Simulation summary

formula & theory & remark & valence band discontinuity ΔE_v (positive if higher in AlGaAs2) [eV] & conduction band discontinuity ΔE_c (positive if higher in AlGaAs2) [eV] \\
\hline
P-4m2 AlGaAs2(112) [zincblende (110)] on P-4m2 AlInAs2(112) [zincblende (110)], fit 2 & DFT-HSE06 & not checked against measurements & -0.16 & 0.19 \\